Relaxed structures from a DFT study of interstitial Mn in Ga3AlAs4 (P-43m)

They can include metastable forms and reference structures, such as a clean host or a free molecule. Learned potentials proposed many of the starting structures, and made any amorphous part.

A periodic cell (Al6As24Ga18Mn, charge +3, atomic moments summing to 3.8 μB), relaxed in r2SCAN:
49
Lattice="-5.6712 -5.6712 5.6712 -5.6712 5.6712 5.6712 -5.6712 0 -11.3425" pbc="T T T"
As -7.119 1.411 -7.082
Ga -8.519 -2.843 -5.779
Al -5.619 0.055 -5.723
Ga -8.528 2.836 -5.681
As -9.96 -4.282 -4.284
As -7.06 -1.381 -4.284
As -9.946 1.436 -4.27
As -4.257 1.409 -4.226
Ga -11.457 -2.84 -2.85
Ga -11.353 2.839 -2.853
Mn -8.505 -2.844 -2.836
Ga -2.817 -0.008 -2.835
Ga -8.506 0.103 -2.837
As -9.953 -1.38 -1.389
As -4.225 -1.394 -1.395
As -12.754 1.411 -1.448
As -7.064 1.436 -1.403
As -9.937 4.224 -1.403
Al -5.659 -0.002 0.008
Ga -8.484 2.834 0.006
Ga -8.493 -2.843 0.104
Al -11.394 0.056 0.051
As -12.746 -1.446 1.403
As -7.066 -1.396 1.435
As -1.431 -1.411 1.426
As -9.892 1.412 1.41
As -4.259 1.424 1.417
As -7.088 4.254 1.427
Ga -5.669 -2.853 2.833
Ga -14.178 -0.12 2.835
Ga -8.493 -0.001 2.846
Ga -2.848 -0.001 2.822
Ga -11.226 2.836 2.846
Ga -5.669 2.819 2.834
Ga -11.328 -2.832 2.85
As -7.096 -4.232 4.25
As -9.91 -1.411 4.245
As -4.276 -1.396 4.236
As -12.721 1.39 4.283
As -7.08 1.424 4.252
Al -5.743 5.606 5.603
Ga -8.522 -2.852 5.672
Al -11.27 -0.066 5.739
Al -5.683 -0.002 5.663
Ga -8.489 2.819 5.665
As -7.115 -1.396 7.067
As -9.915 1.439 7.089
Ga -8.523 -0.007 8.503
As -9.924 -1.415 9.914

A periodic cell (Al6As24Ga18Mn, charge +1, atomic moments summing to 3.8 μB), relaxed in r2SCAN with forces of up to 0.17 eV/Å left:
49
Lattice="-5.6712 -5.6712 5.6712 -5.6712 5.6712 5.6712 -5.6712 0 -11.3425" pbc="T T T"
Ga -8.494 -0.012 -8.507
As -7.083 1.399 -7.081
As -9.912 4.239 -7.082
Ga -8.504 -2.823 -5.717
Al -11.335 -0.002 -5.66
Al -5.609 0.03 -5.704
Ga -8.504 2.817 -5.671
As -9.926 -4.31 -4.256
As -7.035 -1.395 -4.287
As -9.919 1.406 -4.25
As -4.232 1.404 -4.233
As -12.75 4.238 -4.24
Mn -8.488 -2.861 -2.822
Ga -11.386 -2.826 -2.833
Ga -14.176 -0.012 -2.825
Ga -8.494 0.026 -2.823
Ga -2.809 -0.012 -2.828
Ga -11.337 2.818 -2.834
Ga -5.651 2.818 -2.815
As -9.956 -1.396 -1.363
As -4.228 -1.409 -1.392
As -12.753 1.402 -1.416
As -7.066 1.405 -1.397
As -9.926 4.205 -1.39
Al -5.651 -0.002 0.014
Ga -8.484 2.817 0.02
Ga -8.48 -2.828 0.063
Al -11.379 0.03 0.061
As -12.737 -1.465 1.417
As -7.06 -1.408 1.434
As -9.904 1.402 1.435
As -4.239 1.407 1.43
As -7.073 4.235 1.432
Ga -5.659 -2.847 2.845
Ga -14.17 -0.124 2.846
Ga -5.657 2.812 2.847
Ga -8.493 -0.012 2.856
Ga -11.279 2.843 2.861
As -7.08 -4.25 4.258
As -9.907 -1.433 4.261
As -4.257 -1.406 4.256
As -12.733 1.351 4.281
As -7.075 1.405 4.265
Al -5.7 5.628 5.642
Ga -8.5 -2.855 5.684
Al -11.284 -0.046 5.725
Ga -8.486 2.818 5.676
As -7.088 -1.411 7.084
As -9.905 1.423 7.107

A periodic cell (Al6As24Ga18Mn, charge -1, atomic moments summing to 3.6 μB), relaxed in r2SCAN with forces of up to 0.12 eV/Å left:
49
Lattice="-5.6712 -5.6712 5.6712 -5.6712 5.6712 5.6712 -5.6712 0 -11.3425" pbc="T T T"
As -7.081 1.412 -7.088
Ga -8.547 -2.79 -5.777
Al -5.661 -0.001 -5.677
Ga -8.488 2.845 -5.669
As -10.071 -4.188 -4.419
As -9.932 1.447 -4.268
As -4.256 1.41 -4.26
As -7.108 -1.445 -4.235
Ga -11.429 -2.79 -2.881
Mn -8.559 -3.173 -2.823
Ga -14.181 0.02 -2.82
Ga -2.829 0.011 -2.848
Ga -8.521 0.065 -2.837
Ga -11.336 2.845 -2.827
As -15.582 -1.421 -1.425
As -9.945 -1.407 -1.426
As -4.242 -1.374 -1.403
As -12.746 1.42 -1.408
As -7.076 1.44 -1.408
As -9.917 4.238 -1.396
Ga -8.464 -2.884 0.016
Al -11.367 0.017 0.038
Al -5.661 0.024 0.005
Ga -8.507 2.815 0.012
As -12.767 -1.411 1.442
As -7.085 -1.392 1.402
As -1.428 -1.418 1.426
As -9.915 1.397 1.426
As -4.245 1.437 1.402
As -7.091 4.237 1.434
Ga -11.335 -2.84 2.826
Ga -5.68 -2.816 2.817
Ga -8.486 0.002 2.847
Ga -2.837 0.026 2.809
Ga -5.659 2.841 2.834
Ga -14.179 0.024 2.873
Ga -11.275 2.795 2.889
As -7.084 -4.26 4.226
As -9.897 -1.435 4.244
As -4.284 -1.344 4.208
As -7.087 1.437 4.254
As -12.574 1.388 4.408
Al -5.73 5.593 5.607
Ga -8.488 -2.841 5.653
Al -5.681 0.027 5.667
Ga -8.517 2.853 5.669
Al -11.248 -0.092 5.76
As -7.129 -1.358 7.061
As -9.906 1.429 7.111

A periodic cell (Al6As24Ga18Mn, charge -3), relaxed in r2SCAN with forces of up to 0.15 eV/Å left:
49
Lattice="-5.6712 -5.6712 5.6712 -5.6712 5.6712 5.6712 -5.6712 0 -11.3425" pbc="T T T"
Ga -8.48 -0.016 -8.53
As -7.034 1.389 -7.152
As -9.872 -1.415 -7.079
Ga -8.404 -2.916 -5.765
Al -11.314 -0.018 -5.666
Al -5.687 -0.043 -5.667
Ga -8.462 2.747 -5.722
Al -11.322 5.647 -5.684
As -10.038 -4.187 -4.356
As -9.901 1.408 -4.284
As -7.125 -1.309 -4.22
Mn -7.876 -3.633 -3.482
Ga -2.815 -0.007 -2.865
Ga -5.622 2.747 -2.88
Ga -11.319 2.827 -2.897
Ga -11.282 -2.769 -2.831
Ga -8.561 -0.016 -2.767
As -12.701 1.355 -1.56
As -15.557 -1.441 -1.421
As -4.245 -1.406 -1.448
As -7.047 1.405 -1.418
As -9.934 4.221 -1.407
As -6.984 -4.176 -1.329
As -10.028 -1.307 -1.311
Ga -8.515 -2.774 -0.056
Al -5.658 -0.016 -0.002
Ga -8.456 2.823 -0.021
Al -12.146 0.748 0.803
As -9.871 -4.288 1.361
As -12.738 -1.581 1.396
As -7.051 -1.43 1.432
As -9.804 1.392 1.394
As -4.233 1.411 1.403
As -7.048 4.239 1.413
Ga -11.266 2.812 2.743
Ga -5.628 -2.835 2.842
Ga -14.159 -0.125 2.811
Ga -8.455 -0.011 2.83
Ga -5.649 2.82 2.839
As -7.068 -4.276 4.222
As -9.918 -1.439 4.214
As -7.062 1.403 4.267
Ga -8.488 -2.856 5.633
Al -11.345 -0.024 5.627
Ga -8.53 2.815 5.644
As -7.093 -1.432 7.048
As -7.1 4.227 7.037
As -9.936 1.392 7.068
Ga -8.504 -0.019 8.452

A periodic cell (Al6As24Ga18Mn, charge -3, atomic moments summing to 2.3 μB), relaxed in r2SCAN with forces of up to 0.12 eV/Å left:
49
Lattice="-5.6712 -5.6712 5.6712 -5.6712 5.6712 5.6712 -5.6712 0 -11.3425" pbc="T T T"
As -9.885 -1.419 -7.087
As -7.048 1.391 -7.137
Ga -8.402 -2.953 -5.811
Al -11.311 -0.017 -5.673
Al -5.675 -0.014 -5.673
Ga -8.48 2.734 -5.709
As -10.104 -4.242 -4.278
As -9.922 1.412 -4.258
As -7.123 -1.268 -4.202
Mn -7.905 -3.54 -3.498
Ga -2.827 -0.017 -2.869
Ga -5.639 2.749 -2.852
Ga -11.325 2.83 -2.884
Ga -11.297 -2.759 -2.791
Ga -8.579 0.014 -2.739
As -12.695 1.312 -1.591
As -15.546 -1.438 -1.433
As -4.251 -1.41 -1.432
As -7.069 1.415 -1.389
As -9.933 4.216 -1.397
As -7.067 -4.225 -1.274
As -10.057 -1.283 -1.289
Ga -8.562 -2.759 -0.048
Al -5.65 -0.009 0.005
Ga -8.468 2.822 0.002
Al -12.074 0.737 0.728
As -9.895 -4.269 1.375
As -12.7 -1.588 1.355
As -7.045 -1.437 1.406
As -9.784 1.357 1.412
As -4.221 1.417 1.395
As -7.051 4.261 1.407
Ga -5.629 -2.828 2.824
Ga -14.127 -0.168 2.768
Ga -8.411 -0.036 2.843
Ga -2.815 -0.017 2.807
Ga -11.25 2.773 2.758
Ga -5.639 2.842 2.822
As -7.07 -4.288 4.197
As -9.904 -1.432 4.209
As -7.045 1.418 4.263
Ga -8.472 -2.847 5.614
Al -11.299 -0.022 5.648
Ga -8.508 2.85 5.649
Al -5.669 5.643 5.61
As -7.077 -1.443 7.033
As -7.076 4.257 7.046
As -9.908 1.396 7.063
Ga -8.499 -0.059 8.414

A periodic cell (Al6As24Ga18Mn, charge -2, atomic moments summing to 1.8 μB), relaxed in r2SCAN with forces of up to 0.21 eV/Å left:
49
Lattice="-5.6712 -5.6712 5.6712 -5.6712 5.6712 5.6712 -5.6712 0 -11.3425" pbc="T T T"
Ga -8.476 -0.021 -8.531
As -7.064 1.396 -7.13
Ga -8.454 -2.893 -5.82
Al -11.32 -0.008 -5.665
Al -5.638 -0.003 -5.712
Ga -8.492 2.761 -5.708
As -7.048 -1.304 -4.251
As -9.884 1.373 -4.26
As -10.066 -4.266 -4.248
Mn -7.892 -3.512 -3.518
Ga -2.822 -0.013 -2.862
Ga -11.29 2.835 -2.893
Ga -11.311 -2.754 -2.784
Ga -8.553 -0.078 -2.764
Ga -5.635 2.76 -2.85
As -12.71 1.378 -1.558
As -15.556 -1.441 -1.437
As -4.232 -1.406 -1.404
As -7.074 1.387 -1.43
As -9.907 4.239 -1.423
As -7.079 -4.254 -1.316
As -10.047 -1.295 -1.295
Ga -8.559 -2.766 -0.047
Al -5.668 -0.002 0.001
Ga -8.462 2.827 -0.024
Al -12.107 0.722 0.737
As -9.885 -4.275 1.388
As -12.71 -1.558 1.368
As -7.067 -1.442 1.405
As -9.823 1.399 1.405
As -4.23 1.409 1.401
As -7.049 4.244 1.405
Ga -5.647 -2.841 2.823
Ga -14.121 -0.16 2.769
Ga -8.458 -0.022 2.829
Ga -11.229 2.805 2.81
Ga -5.643 2.815 2.824
As -7.067 -4.269 4.22
As -9.901 -1.451 4.22
As -4.243 -1.409 4.242
As -7.057 1.41 4.253
Ga -8.482 -2.863 5.644
Al -11.307 -0.032 5.638
Al -5.655 5.638 5.627
Ga -8.495 2.814 5.651
As -7.068 4.233 7.046
As -7.083 -1.432 7.053
As -9.924 1.408 7.063
Ga -8.498 -0.022 8.452

A periodic cell (Al6As24Ga18Mn, charge -2, atomic moments summing to 2.7 μB), relaxed in r2SCAN with forces of up to 0.17 eV/Å left:
49
Lattice="-5.6712 -5.6712 5.6712 -5.6712 5.6712 5.6712 -5.6712 0 -11.3425" pbc="T T T"
As -9.893 -1.418 -7.096
As -7.068 1.388 -7.129
Ga -8.433 -2.937 -5.803
Al -11.316 -0.005 -5.679
Al -5.657 -0.001 -5.69
Ga -8.482 2.751 -5.707
As -9.908 1.408 -4.263
As -4.218 1.385 -4.276
As -10.088 -4.265 -4.25
As -7.099 -1.276 -4.234
Mn -7.902 -3.497 -3.492
Ga -2.808 -0.024 -2.866
Ga -11.318 2.831 -2.887
Ga -5.631 2.753 -2.853
Ga -11.322 -2.77 -2.792
Ga -8.557 -0.006 -2.762
As -12.718 1.348 -1.577
As -15.555 -1.437 -1.429
As -4.245 -1.405 -1.434
As -7.067 1.414 -1.407
As -9.92 4.225 -1.417
As -7.093 -4.256 -1.285
As -10.026 -1.317 -1.308
Ga -8.549 -2.781 -0.02
Al -5.651 0.001 -0.002
Ga -8.468 2.827 -0.007
Al -12.084 0.735 0.729
As -12.703 -1.573 1.367
As -7.035 -1.434 1.411
As -9.799 1.379 1.417
As -4.225 1.411 1.4
As -7.043 4.24 1.41
Ga -5.63 -2.832 2.822
Ga -14.117 -0.143 2.767
Ga -8.425 -0.037 2.832
Ga -2.811 -0.023 2.802
Ga -11.25 2.78 2.778
Ga -5.638 2.825 2.828
As -7.068 -4.269 4.206
As -9.9 -1.439 4.218
As -7.056 1.409 4.252
Ga -8.48 -2.857 5.631
Ga -8.504 2.838 5.636
Al -5.673 5.644 5.62
Al -11.303 -0.026 5.653
As -7.082 -1.434 7.031
As -7.084 4.235 7.042
As -9.91 1.409 7.059
Ga -8.507 -0.043 8.423

A periodic cell (Al6As24Ga18Mn, atomic moments summing to 3.2 μB), relaxed in r2SCAN:
49
Lattice="-5.6712 -5.6712 5.6712 -5.6712 5.6712 5.6712 -5.6712 0 -11.3425" pbc="T T T"
As -7.081 1.426 -7.11
Ga -8.537 -2.738 -5.704
Al -5.655 0.044 -5.685
Ga -8.525 2.813 -5.69
Al -11.335 5.657 -5.673
As -9.929 -4.261 -4.257
As -7.083 -1.32 -4.263
As -9.949 1.421 -4.255
Ga -11.343 -2.825 -2.858
Ga -5.638 -2.738 -2.811
Ga -14.184 -0.021 -2.826
Ga -8.518 0.036 -2.834
Ga -2.815 0.006 -2.843
Ga -11.371 2.83 -2.837
Ga -5.651 2.816 -2.822
As -9.895 -1.436 -1.449
As -4.226 -1.391 -1.393
As -12.762 1.396 -1.401
As -7.091 1.42 -1.405
As -9.953 4.221 -1.388
Ga -8.485 -2.834 -0.007
Al -11.312 -0.086 -0.03
Al -5.678 0.009 0.009
Ga -8.5 2.832 0.022
As -9.899 -4.249 1.415
As -12.742 -1.478 1.398
As -7.078 -1.419 1.414
As -1.425 -1.418 1.41
As -9.937 1.399 1.41
As -4.252 1.424 1.411
As -7.079 4.257 1.419
Mn -12.794 1.424 1.455
Ga -5.675 -2.851 2.821
Ga -8.516 -0.019 2.829
Ga -2.823 0.014 2.817
Ga -5.677 2.828 2.831
Ga -14.217 -0.112 2.871
As -4.276 -1.387 4.223
As -7.098 1.413 4.242
As -7.075 -4.257 4.256
As -9.916 -1.43 4.257
As -12.75 1.404 4.252
As -4.263 4.24 4.25
Ga -8.495 -2.841 5.668
Al -11.332 -0.015 5.662
Al -5.687 0.008 5.671
Ga -8.501 2.815 5.679
As -7.09 -1.412 7.079
As -9.923 1.407 7.09

A periodic cell (Al6As24Ga18Mn, charge +2, atomic moments summing to 4.4 μB), relaxed in r2SCAN:
49
Lattice="-5.6712 -5.6712 5.6712 -5.6712 5.6712 5.6712 -5.6712 0 -11.3425" pbc="T T T"
As -7.122 1.404 -7.082
Ga -8.513 -2.837 -5.774
Al -5.618 0.056 -5.726
Ga -8.529 2.84 -5.68
As -9.963 -4.286 -4.284
As -7.053 -1.385 -4.289
As -9.945 1.43 -4.27
As -4.258 1.405 -4.224
Ga -11.35 2.844 -2.852
Ga -11.453 -2.829 -2.84
Mn -8.505 -2.836 -2.836
Ga -2.814 -0.007 -2.831
Ga -8.506 0.104 -2.836
As -9.96 -1.384 -1.383
As -4.227 -1.401 -1.397
As -12.754 1.405 -1.449
As -7.065 1.43 -1.403
As -9.931 4.224 -1.406
Al -5.662 -0.001 0.005
Ga -8.483 2.839 0.006
Ga -8.5 -2.836 0.099
Al -11.396 0.056 0.055
As -12.752 -1.448 1.405
As -7.068 -1.405 1.433
As -1.428 -1.418 1.423
As -9.889 1.404 1.41
As -4.26 1.419 1.415
As -7.085 4.25 1.425
Ga -11.333 -2.827 2.85
Ga -5.669 -2.848 2.833
Ga -14.177 -0.096 2.835
Ga -2.853 -0.002 2.816
Ga -11.229 2.843 2.838
Ga -5.669 2.826 2.833
Ga -8.487 -0.003 2.853
As -7.096 -4.238 4.248
As -9.911 -1.418 4.247
As -4.273 -1.404 4.237
As -4.256 4.252 4.245
As -12.718 1.386 4.284
As -7.078 1.419 4.253
Al -5.736 5.618 5.612
Ga -8.522 -2.847 5.672
Al -11.278 -0.054 5.73
Al -5.679 -0.001 5.666
Ga -8.489 2.824 5.666
As -7.114 -1.402 7.067
As -9.914 1.432 7.09
Ga -8.527 -0.007 8.499

A periodic cell (Al6As24Ga18Mn, charge +2, atomic moments summing to 4.4 μB), relaxed in r2SCAN with forces of up to 0.11 eV/Å left:
49
Lattice="-5.6712 -5.6712 5.6712 -5.6712 5.6712 5.6712 -5.6712 0 -11.3425" pbc="T T T"
Ga -8.571 0.108 -8.438
As -9.915 -1.411 -7.095
As -7.055 1.452 -7.092
Ga -8.502 -2.803 -5.657
Al -5.656 0.036 -5.659
Ga -8.412 2.88 -5.665
As -12.759 -1.416 -4.252
As -7.071 -1.392 -4.267
As -9.903 -4.214 -4.236
As -9.891 1.416 -4.222
Ga -2.843 0.035 -2.851
Ga -11.316 -2.797 -2.833
Ga -5.675 -2.813 -2.835
Ga -8.421 -0.038 -2.765
Ga -11.333 2.881 -2.751
As -15.55 -1.334 -1.459
As -7.085 -4.218 -1.423
As -9.922 -1.388 -1.407
As -4.271 -1.365 -1.442
As -12.758 1.448 -1.396
As -7.072 1.466 -1.412
As -9.903 4.306 -1.405
Ga -8.502 -2.819 -0.007
Al -11.327 0.031 0.002
Al -5.676 0.031 -0.003
Ga -8.504 2.861 -0.007
As -9.918 -4.216 1.415
As -12.736 -1.367 1.434
As -7.08 -1.396 1.4
As -1.449 -1.341 1.448
As -9.929 1.467 1.406
As -4.248 1.454 1.394
As -7.105 4.304 1.396
Ga -5.68 2.882 2.745
Ga -11.33 -2.813 2.828
Ga -5.685 -2.8 2.832
Ga -14.162 0.035 2.842
Ga -8.579 -0.042 2.752
As -7.106 -4.212 4.23
As -7.126 1.418 4.222
As -9.934 -1.389 4.258
Ga -8.507 -2.799 5.647
Mn -5.652 2.891 5.65
Al -5.67 -5.547 5.669
Al -11.351 0.033 5.652
Al -5.669 -0.04 5.668
Ga -8.6 2.883 5.662
As -9.952 1.448 7.086
Ga -8.426 0.11 8.423

A periodic cell (Al6As24Ga18Mn, charge +1, atomic moments summing to 3.8 μB), relaxed in r2SCAN with forces of up to 0.12 eV/Å left:
49
Lattice="-5.6712 -5.6712 5.6712 -5.6712 5.6712 5.6712 -5.6712 0 -11.3425" pbc="T T T"
As -7.134 1.403 -7.108
Ga -8.553 -2.857 -5.687
Al -5.723 -0.016 -5.699
Ga -8.555 2.805 -5.692
As -9.99 -4.254 -4.282
As -7.153 -1.412 -4.282
As -9.977 1.405 -4.27
As -4.311 1.4 -4.284
Ga -5.73 -2.831 -2.918
Ga -8.565 -0.011 -2.857
Ga -2.826 0.038 -2.914
Ga -11.389 2.812 -2.854
Ga -5.729 2.814 -2.862
Ga -11.398 -2.854 -2.849
Ga -14.179 -0.06 -2.803
As -4.264 -1.4 -1.48
As -9.986 -1.419 -1.445
As -12.799 1.416 -1.426
As -7.141 1.397 -1.449
As -9.981 4.225 -1.426
Ga -8.597 -2.83 -0.031
Mn -5.77 -2.833 -0.022
Al -11.401 -0.017 -0.014
Al -5.725 0.014 -0.015
Al -0.045 -0.021 -0.018
Ga -8.551 2.809 -0.033
As -12.805 -1.444 1.389
As -1.457 -1.419 1.418
As -9.979 1.405 1.383
As -4.3 1.399 1.41
As -7.146 4.204 1.407
As -7.175 -1.386 1.475
Ga -14.298 -0.071 2.757
Ga -2.882 -0.008 2.824
Ga -5.714 2.814 2.825
Ga -5.71 -2.833 2.892
Ga -8.631 0.041 2.884
As -9.967 -1.472 4.235
As -12.814 1.338 4.205
As -7.125 1.394 4.243
As -4.311 4.226 4.245
As -7.134 -4.276 4.253
As -4.284 -1.415 4.253
Ga -8.552 -2.863 5.668
Al -11.392 -0.108 5.652
Al -5.718 -0.019 5.668
Ga -8.498 2.835 5.66
As -7.133 -1.442 7.066
As -9.969 1.364 7.086

A periodic cell (Al6As24Ga18Mn, charge +1, atomic moments summing to 3.7 μB), relaxed in r2SCAN:
49
Lattice="-5.6712 -5.6712 5.6712 -5.6712 5.6712 5.6712 -5.6712 0 -11.3425" pbc="T T T"
As -7.077 1.431 -7.092
As -9.913 4.243 -7.091
As -9.754 -1.247 -7.023
Al -5.669 0.014 -5.671
Ga -8.495 2.84 -5.667
Ga -8.394 -2.79 -5.646
Al -11.286 0.102 -5.637
As -9.923 -4.238 -4.276
As -7.027 -1.407 -4.207
As -9.89 1.458 -4.2
As -12.738 4.208 -4.225
Ga -2.922 -0.078 -2.94
Ga -11.319 -2.815 -2.792
Ga -8.479 0.002 -2.828
Ga -11.316 2.841 -2.784
Ga -5.673 2.84 -2.817
As -7.092 -4.256 -1.418
As -9.898 -1.397 -1.408
As -4.259 -1.434 -1.403
As -12.742 1.405 -1.408
As -7.075 1.413 -1.409
As -9.915 4.27 -1.393
Ga -8.496 -2.835 -0.001
Al -11.325 0.001 0.016
Al -5.672 -0.012 0.003
Ga -8.492 2.824 -0.004
As -9.943 -4.224 1.404
As -12.744 -1.42 1.413
As -7.082 -1.428 1.425
As -9.906 1.414 1.423
As -4.298 1.423 1.44
As -7.072 4.236 1.406
Ga -2.763 0.067 2.741
Ga -5.69 -2.855 2.83
Ga -14.147 -0.034 2.846
Ga -8.488 -0.003 2.835
Ga -11.315 2.807 2.859
Ga -5.691 2.838 2.866
As -9.923 -1.402 4.249
As -7.247 -4.425 4.298
As -7.092 1.419 4.272
Mn -5.673 -2.812 5.304
Ga -8.596 -2.862 5.675
Al -11.348 0.001 5.671
Ga -8.504 2.84 5.677
Al -5.694 5.593 5.684
As -7.072 -1.413 7.071
As -9.936 1.424 7.084
Ga -8.537 0.032 8.52

A periodic cell (Al6As24Ga18Mn, atomic moments summing to 3.2 μB), relaxed in r2SCAN with forces of up to 0.17 eV/Å left:
49
Lattice="-5.6712 -5.6712 5.6712 -5.6712 5.6712 5.6712 -5.6712 0 -11.3425" pbc="T T T"
As -7.064 -1.37 -9.924
Ga -8.484 0.032 -8.498
As -9.903 -1.374 -7.073
As -7.063 1.453 -7.08
Al -11.333 -5.628 -5.671
Ga -8.474 -2.776 -5.657
Al -11.308 0.043 -5.657
Al -5.668 0.032 -5.65
Ga -8.494 2.886 -5.683
As -9.909 -4.21 -4.269
As -12.726 -1.36 -4.238
As -7.047 -1.401 -4.219
As -9.889 1.461 -4.243
Ga -11.328 -2.819 -2.847
Ga -14.161 0.032 -2.828
Ga -8.479 0.033 -2.835
Ga -2.822 0.033 -2.825
Ga -11.346 2.849 -2.843
Ga -5.649 2.809 -2.828
As -9.922 -1.395 -1.453
As -15.588 -1.365 -1.416
As -4.248 -1.39 -1.426
As -7.072 1.445 -1.403
As -12.762 1.462 -1.415
As -9.964 4.262 -1.412
As -7.252 -4.305 -1.238
Al -11.299 0.046 -0.068
Al -5.633 0.04 0
Ga -8.429 2.958 -0.043
Ga -8.542 -2.712 0.06
As -9.733 1.373 1.25
As -9.901 -4.224 1.418
As -7.009 -1.406 1.427
As -4.231 1.456 1.425
As -12.718 -1.346 1.453
As -7.046 4.278 1.467
Ga -8.389 0.037 2.809
Ga -5.623 -2.823 2.854
Ga -14.262 0.033 2.874
Mn -11.285 0.333 2.869
Ga -11.316 2.779 2.857
Ga -5.642 2.851 2.862
As -9.916 -1.363 4.24
As -7.079 -4.212 4.252
As -7.061 1.46 4.283
Ga -8.463 -2.791 5.702
Al -11.345 0.051 5.745
Ga -8.49 2.898 5.67
As -9.881 1.463 7.093

A periodic cell (Al6As24Ga18Mn, atomic moments summing to 2.9 μB), relaxed in r2SCAN with forces of up to 0.13 eV/Å left:
49
Lattice="-5.6712 -5.6712 5.6712 -5.6712 5.6712 5.6712 -5.6712 0 -11.3425" pbc="T T T"
As -7.1 1.395 -7.142
Ga -8.503 -2.836 -5.761
Al -5.617 0.044 -5.735
Ga -8.493 2.82 -5.723
As -7.061 -1.392 -4.428
As -9.894 -4.224 -4.262
As -9.926 1.421 -4.297
As -12.731 4.264 -4.274
Ga -11.415 -2.838 -2.891
Ga -8.517 0.081 -2.853
Ga -11.343 2.818 -2.864
Ga -2.803 0 -2.845
Mn -7.961 -2.281 -2.31
As -12.766 1.397 -1.469
As -9.928 4.233 -1.453
As -10.082 -1.414 -1.431
As -4.214 -1.404 -1.418
As -7.069 1.447 -1.427
Al -16.984 0.012 -0.016
Al -11.366 0.046 0.011
Al -5.662 0.004 -0.022
Ga -8.487 2.858 -0.021
Ga -8.491 -2.831 0.051
As -9.905 -4.257 1.414
As -12.76 -1.437 1.37
As -7.07 -1.395 1.421
As -9.891 1.424 1.392
As -4.243 1.416 1.39
As -7.069 4.26 1.404
Ga -11.339 -2.824 2.804
Ga -5.668 -2.828 2.809
Ga -14.182 -0.061 2.792
Ga -8.493 0.011 2.834
Ga -2.84 -0.02 2.797
Ga -5.663 2.828 2.81
Ga -11.256 2.854 2.803
As -7.061 -4.251 4.234
As -9.915 -1.422 4.221
As -4.266 -1.414 4.213
As -12.727 1.274 4.232
As -7.075 1.428 4.242
Ga -8.512 -2.852 5.622
Al -5.668 -0.007 5.642
Al -11.287 -0.014 5.684
Ga -8.475 2.846 5.662
As -7.114 -1.417 7.021
As -9.906 1.436 7.074
Ga -8.508 -0.021 8.469
As -9.921 -1.422 9.898

A periodic cell (Al6As24Ga18Mn, charge -1, atomic moments summing to 2.4 μB), relaxed in r2SCAN with forces of up to 0.11 eV/Å left:
49
Lattice="-5.6712 -5.6712 5.6712 -5.6712 5.6712 5.6712 -5.6712 0 -11.3425" pbc="T T T"
As -7.105 1.382 -7.141
Ga -8.503 -2.834 -5.8
Al -11.31 0.006 -5.673
Al -5.621 0.042 -5.723
Ga -8.5 2.797 -5.707
As -7.044 -1.433 -4.463
As -9.884 -4.217 -4.26
As -12.717 4.252 -4.27
As -9.863 1.371 -4.242
Ga -11.444 -2.841 -2.896
Ga -2.808 0.026 -2.853
Ga -11.312 2.798 -2.868
Ga -5.661 -2.759 -2.809
Ga -8.397 -0.003 -2.763
Mn -8.126 -2.404 -2.435
As -12.763 1.387 -1.481
As -10.131 -1.431 -1.429
As -4.202 -1.383 -1.423
As -7.042 1.504 -1.413
As -9.93 4.233 -1.44
Ga -8.469 -2.764 -0.007
Al -16.98 0.014 -0.015
Al -5.683 0 -0.043
Al -11.354 0.052 0.017
Ga -8.5 2.865 0.007
As -9.884 -4.227 1.387
As -12.76 -1.43 1.357
As -7.08 -1.378 1.427
As -4.247 1.406 1.387
As -9.92 1.451 1.433
As -7.068 4.269 1.417
Ga -11.318 -2.795 2.787
Ga -5.676 -2.822 2.803
Ga -14.175 -0.083 2.8
Ga -8.484 0.035 2.84
Ga -2.834 -0.023 2.795
Ga -5.656 2.827 2.814
As -7.06 -4.244 4.237
As -9.905 -1.405 4.217
As -4.278 -1.409 4.202
As -12.736 1.263 4.233
As -7.054 1.432 4.265
Ga -8.525 -2.854 5.619
Al -11.299 -0.017 5.675
Ga -8.47 2.855 5.659
As -7.121 -1.416 7.004
As -9.91 1.44 7.068
Ga -8.504 -0.023 8.464
As -9.913 -1.428 9.903

A periodic cell (Al6As24Ga18Mn, atomic moments summing to 3.3 μB), relaxed in r2SCAN:
49
Lattice="-5.6712 -5.6712 5.6712 -5.6712 5.6712 5.6712 -5.6712 0 -11.3425" pbc="T T T"
Ga -8.432 0.029 -8.574
As -7.089 1.415 -7.074
As -9.913 4.229 -7.087
Mn -11.302 -2.843 -5.706
Ga -8.487 -2.831 -5.675
Al -5.665 0.005 -5.672
Al -11.324 0.055 -5.68
Ga -8.505 2.83 -5.658
Al -11.322 5.63 -5.68
As -12.76 -1.404 -4.252
As -7.079 -1.409 -4.258
As -12.735 4.228 -4.271
As -9.91 -4.298 -4.197
As -9.907 1.421 -4.235
Ga -2.88 -0.051 -2.896
Ga -11.328 -2.832 -2.771
Ga -5.664 -2.828 -2.842
Ga -14.2 0.015 -2.797
Ga -8.487 0.005 -2.834
Ga -11.327 2.836 -2.83
As -7.068 -4.228 -1.401
As -9.906 -1.395 -1.41
As -4.258 -1.418 -1.407
As -12.746 1.417 -1.412
As -7.075 1.423 -1.416
As -9.922 4.257 -1.408
Ga -8.498 -2.824 0.005
Al -11.333 0.008 0.005
Al -5.671 0.001 0.001
Ga -8.498 2.832 -0.005
As -9.93 -4.234 1.407
As -12.742 -1.422 1.405
As -7.086 -1.404 1.425
As -9.921 1.427 1.416
As -4.265 1.411 1.427
As -7.067 4.245 1.403
Ga -11.337 -2.832 2.838
Ga -5.661 -2.829 2.814
Ga -8.505 0.012 2.832
Ga -5.675 2.832 2.844
Ga -14.106 -0.039 2.886
As -7.131 -4.296 4.24
As -9.93 -1.397 4.247
As -4.209 -1.338 4.21
As -7.098 1.423 4.248
Ga -8.568 -2.842 5.663
Al -11.336 0.012 5.677
Ga -8.507 2.834 5.666
As -9.916 1.415 7.09
